Calculated properties

| formula | space group | case | functional | remark | result |
|---|---|---|---|---|---|
| wurtzite ZnO(101̄0) fluorinated to 11.9 F/nm² | - | Cl atom (bonded to Mo) of intact adsorbed MoO2Cl2, coverage 0.75 per nm² | r²SCAN ΔSCF on r²SCAN+rVV10 geometries | its lab check passed, but had no case like this; the surface is metastable, as it has a lower form; partly dissociated, with a bond stretched by over 18%; at best metastable, as a reacted form is lower; a bond of the surface opens | BE(Cl 2p3/2) relative to E_vac of the surface prior to adsorption (single-line experimental calibration) 205.09 eV |
| HF₂⁻-mediated Si–O bond scission in aqueous Si(OH)₃-OTi(OH)₃ (a molecular model of titanium silicate) | - | 3 further explicit waters, etchant at 1 mol/L, associative path | r²SCAN-D4/SMD//B3LYP-D4 | this method missed its lab check; includes the metal's uptake of water; the metal may hold too few waters; forms with a further bridge, which can be much lower, were left out | Gibbs free energy of the reactant complex relative to the separated reactants at 25 °C -23.1 kJ mol⁻¹; ΔG‡(TS1) vs. separated reactants (Si–F formation, 25 °C) 16.6 kJ mol⁻¹; ΔG of the adduct intermediate with respect to the separate reactants at 25 °C -8.3 kJ mol⁻¹; Gibbs free energy of TS2 (Si–O bond cleavage) relative to the separated reactants at 25 °C 15.2 kJ mol⁻¹ |
| reaction Ru(dmpd)2* → Ru(dmpd)* + dmpd* on Ru(0001) precovered with 7.5 O per nm² | - | 1.59 nm² cell, dmpd: 2,4-dimethylpentadienyl | RPBE//rev-vdW-DF2 | the barrier may be far too high, as the path may not begin at the reactant's lowest pose; the clean surface's value is doubtful; DFT didn't follow the whole path; the saddle is mainly another motion than the bond's breaking; it binds differently on the clean surface | change in apparent activation energy relative to the clean surface, both measured from the gas phase 1.46 eV |
| amorphous In-Zn oxide (In:Zn = 1:3) | - | Zn atom (bonded to 4 O; 3.74 Å from the defect) at interstitial H (charge -1; as H on metal; nearest metals Zn at 1.6 Å, Zn at 2.4 Å, Zn at 2.4 Å, Zn at 2.7 Å and Zn at 3.2 Å) | HSE06 on r²SCAN geometries | such values missed their lab check; a learned potential made the glass; usually not the lowest form at this charge; includes a lasting rearrangement of the glass | electric quadrupole interaction constant C_Q(⁶⁷Zn) -14.2 MHz |
| Os₂Al₃ | I4/mmm | free-standing (101) slab, 1.88 nm thick,, 31 atomic layers, both faces Al-terminated and cut 0.59 Å above the next Al layer | r²SCAN | this method missed its lab check on elements' work functions; magnetic here, unlike the bulk, perhaps spuriously | electron work function 3.95 eV |
| wurtzite aluminum nitride | P6₃mc | Ta_Al center, net spin 2 μB at charge 0 and 3 μB at charge -1 | DD-r²SCAN | such values missed their lab check | ΔE_rel at q = 0, initial geometry q = -1 1.23 eV; electron–phonon coupling strength (Huang–Rhys factor) in charge state 0, from the geometry of charge state -1 47; effective vibrational quantum ħΩ at charge 0 along the generalized coordinate Q between charge states 0 and -1 23 meV; ΔE_rel at q = -1, initial geometry q = 0 0.96 eV; electron–phonon coupling strength (Huang–Rhys factor) in charge state -1, from the geometry of charge state 0 38; effective vibrational quantum ħΩ at charge -1 along the generalized coordinate Q between charge states 0 and -1 21 meV |
| parallel heterobilayer of MgCl₂ on PtS₂ with AbC BcA stacking | - | sites lettered from the bottom, anions in capitals, strained to a common lattice | LDA | not checked against measurements | valence band edge referenced to the upper vacuum level -6.346 eV; conduction band edge with respect to the vacuum level above the slab -4.618 eV |
| 4H-SiC | P63mc | P on Si's site next to vanadium (V, which isn't a vacancy) on Si's site, 4H polytype, charge +1, spin 1/2, on the quasi-cubic site of Si and the quasi-cubic site of Si, about C1 symmetry, nucleus: Si with 4 C at 1.88 to 1.89 Å, 3.06 Å from the atom with the most spin | r²SCAN on HSE06 geometries | - | site spin magnetisation (Voronoi-cell integration) 0.010 electrons |
| amorphous gallium-zinc oxide (1:2 Ga:Zn) | - | Ga atom (bonded to 5 O; 3.60 Å from the defect) at interstitial H (charge -1; as H on metal; nearest metals Zn at 1.6 Å, Zn at 1.7 Å, Zn at 2.3 Å, Zn at 2.5 Å and Ga at 2.9 Å) | LAK on r²SCAN geometries | such values missed their lab check; a learned potential made the glass; usually not the lowest form at this charge; the sign means little, as η is near 1 | ⁷¹Ga QCC (C_Q) -25.9 MHz |
| amorphous Ga-Zn oxide (Ga:Zn = 1:1) | - | Ga atom (bonded to 4 O; 3.34 Å from the defect) at an O vacancy (charge 0; the missing O was bonded to 2 Ga and 1 Zn; nearest metals Zn at 1.5 Å, Ga at 1.6 Å, Ga at 2.5 Å, Zn at 3.0 Å and Ga at 3.3 Å) | LAK on r²SCAN geometries | such values missed their lab check; a learned potential made the glass | ⁷¹Ga QCC (C_Q) -10.7 MHz |
| amorphous indium-gallium oxide (1:2 In:Ga) | - | Ga atom (bonded to 5 O; 2.62 Å from the defect) at an O vacancy (charge +2; the missing O was bonded to 1 In and 2 Ga; nearest metals Ga at 2.1 Å, In at 2.1 Å, Ga at 2.2 Å, Ga at 2.6 Å and Ga at 3.4 Å) | r²SCAN | not checked against measurements; a learned potential made the glass; without the cell's charged background, about 0.2 eV higher per unit of positive charge; with the core hole its sign may differ | Ga 1s binding energy shift without final-state effects, relative to the Ga average in the defect-free film 0.44 eV; initial-state gallium 1s core-electron binding energy minus that of the same atom without the defect 0.15 eV |
| an extra Ge atom in amorphous ZrO2 | - | charge +2, Fermi level at mid-gap, mean over cells' lowest sites | HSE06 on r²SCAN geometries | not checked against measurements; a learned potential made the glass | dissolution energy with respect to a free Ge atom -3.92 eV |
| AlClF₂* → AlF₂* + Cl* over the clean Al-terminated D023-ZrAl₃(110) surface | - | - | rev-vdW-DF2 | this method missed its lab check | activation barrier relative to the adsorbed reactant 0.28 eV; transition-state level on the energy profile, with the gas-phase reactant as zero -2.04 eV |
| clean W(110) | - | C atom (in C4O4W; bonded to O and W, and to 2 W of the surface) of the adsorbed product of the step W(CO)5* → W(CO)4* + CO* (earlier: W(CO)6 dissociates at its bond to CO), coverage 0.88 per nm² | r²SCAN+rVV10 | the product may have lower forms | carbon–oxygen bond length 1.40 Å; carbon–tungsten bond length 2.10 Å; min. C-W bond length (to surface) 2.14 Å; maximum bond length r_max(C–W_surf) 2.23 Å; vertical distance above the highest heavy atom of the adsorbate-free surface 1.6 Å |
| F/O/Ir(111) with θ_O = 0.25 ML (fcc, 2×2) and 11.8 F nm⁻² | - | reaction HF(g) → F(surface) + 1/2 H2(g), 1.02 nm² cell | r²SCAN+rVV10 | this method missed its lab check; a rebuilt layer, which a real surface needn't reach; r2SCAN+rVV10's magnetism here may be an artefact | mean energy of reaction for building up this coverage from zero 0.50 eV |
| monoclinic zirconium dioxide | - | Mo_Zr center, charge -1, spin 3/2, about C1 symmetry, nucleus: Mo with 6 O at 2.03 to 2.25 Å, part of the defect and with the most spin | HSE06 | transition-metal guests' couplings missed their lab check; the orbital term is left out, and may be large | smallest-magnitude principal component of the molybdenum-95 hyperfine interaction 89.0 MHz; intermediate-magnitude principal value of the ⁹⁵Mo hyperfine tensor 93.6 MHz; largest-magnitude principal component of the molybdenum-95 hyperfine interaction 96.9 MHz; core-polarisation component of the molybdenum-95 isotropic hyperfine interaction 17.0 MHz |